CrNi5 (P4/mmm) by TM -> net moment 0.4 μB per atom